Calculated properties

compound, symmetry, system, method, remark, result
reaction Ru(acac)(CO)* → Ru(acac)* + CO* on Al-terminated RuAl(100), -, acac: acetylacetonate, harmonic transition-state theory on rev-vdW-DF2, "this method missed its lab check on barriers; the saddle has no imaginary mode on a rigid slab; the barrier may be too low, as DFT didn't follow the whole path", "lg(k_fwd/s⁻¹) at 200 °C -11.8; lg(k_fwd/s⁻¹) at 300 °C -7.6; lg(k_fwd/s⁻¹) at 400 °C -4.6; log10 kb (s⁻¹ per site, unit coverages) at 300 °C 3.4"
o-hafnium oxide, Pca2_1, "palladium interstitial, with the pure elements as reservoirs", HSE06 hybrid DFT, a lower state may be missing; a hybrid suits this metal reservoir poorly; not checked against measurements, E_form at the VBM (q = -2) 15.07 eV; E_form at the VBM (q = -4) 26.18 eV
Si32P4O74 model of phosphosilicate glass with one phosphorus atom per eight silicon atoms, -, "reaction Si-O + HCl → Si-Cl + H-O of one molecule with one Si-O bond, at one 1.62 Å bond picked as typical, with the attacked Si bonded to 4 O, and the leaving O to 2 Si at an angle of 141° to the bond, in the product", r2SCAN+rVV10, the glass is a bond-switching model; other bonds change too, net atomic charge on the attacked Si (Bader) 3.19 e; AIM charge on the departing oxygen atom -1.50 e; Bader charge of the molecule-derived Cl -0.75 e; Bader charge on the transferred H atom 0.70 e
amorphous 2:1:1 indium-gallium-zinc oxide, -, "O atom (bonded to 1 Ga and 3 Zn at 1.88 to 2.09 Å), defect-free, quenched sample 3", LAK on r2SCAN geometries, such values missed their lab check; a learned potential made the glass, nuclear quadrupole coupling constant C_Q of ¹⁷O 3.59 MHz